Computed values

According to HISS, the (110) RhAg₃Zn₄ surface in No. 123 (8.6 Å thick film) (remark: doubtful) has an electronic density of states near the Fermi level (within about 0.2 eV) of 0.337 states/eV per atom.